formula  space group  system  method  remark  highest phonon wavenumber at q = 0 (without LO–TO splitting) [cm^-1]
Ce2NOCl  P3m1  -  SevenNet-l3i5 (machine-learned potential)  without LO-TO splitting  394
Ca4Mn4P4CN3  I4mm  -  DFT-PBEsol  without LO-TO splitting  954
SrPtGe2  R-3m  -  MACE-MPA-0 (machine-learned potential)  without LO-TO splitting  165
FeCr3S4  I-42m  -  DFT-PBEsol  doubtful; without LO-TO splitting  374
TaKO2  R3m  -  SevenNet-l3i5 (machine-learned potential)  without LO-TO splitting  638
Pb2Pd4Mg3  P-3m1  -  DFT-PBEsol  without LO-TO splitting  266
Ba4Zn6TlSiSn8  I-42m  -  PET-OMat-S (machine-learned potential)  without LO-TO splitting  226
WIn2Br6  Fm-3m  -  MACE-MPA-0 (machine-learned potential)  without LO-TO splitting  198
Al5Co6Ti  Cmmm  -  SevenNet-l3i5 (machine-learned potential)  without LO-TO splitting  333
ZrIr6Al  P4/mmm  -  DFT-HSE06  without LO-TO splitting  273
Y2Co2CAl2  C2/m  -  PET-OMat-S (machine-learned potential)  without LO-TO splitting  885
C12H4N2Se2  P-1  -  rVV10  without LO-TO splitting  3187
TaVPt8  Cmmm  -  PET-OMAD-S (machine-learned potential)  without LO-TO splitting  262
Al5P3As2  C2  -  PET-MAD-S 1.6 (machine-learned potential)  without LO-TO splitting  423
Zr2CoNiPb2  P-4m2  -  DFT-PBEsol  without LO-TO splitting  216
Ga2NSb  P3m1  at 10 GPa  DFT-r2SCAN  without LO-TO splitting  616
InCaAsSe  R3m  -  DFT-PBEsol  without LO-TO splitting  220
NbFeBiSrO6  R3  -  DFT-PBEsol  without LO-TO splitting  691
C10H2I2O2S2  P21/c  at 3 GPa  r2SCAN+D3(BJ)  without LO-TO splitting  3221
Mg8Al  I4/mmm  -  PET-OMat-S (machine-learned potential)  without LO-TO splitting  242
ZnHgCd4Se6  P3m1  -  Stillinger-Weber (force field)  without LO-TO splitting  309
C3F6  P-1  at 2 GPa  rVV10  without LO-TO splitting  1756
C15 ZrCo2  Fd-3m  -  DFT-r2SCAN  without LO-TO splitting  304
AuYO2  P63/mmc  -  DFT-PBEsol  without LO-TO splitting  684